Computed values

When an O vacancy with added 2 F near the interface of amorphous SiO2 on amorphous InGaZnO4 (0.3 Å into the amorphous SiO2 from interface 1) is calculated with TASK (remark: one site in one model; shallow levels aren't counted), the q for E_VBM ≤ EF ≤ E_CBM in a-InGaZnO₄ is 0.00 e.
We ran r2SCAN meta-GGA on oxygen vacancy near the a-Al₂O₃/a-InGaZnO₄ interface (distance to interface 2 = 5.1 Å, in a-InGaZnO₄, nearest neighbors 2 × In, 2 × Zn) (remark: one site in one model; shallow levels aren't counted; includes a wider rearrangement of the stack; a lower structure may be missing) and found that its q for E_VBM ≤ EF ≤ E_CBM in a-InGaZnO₄ is 2 e.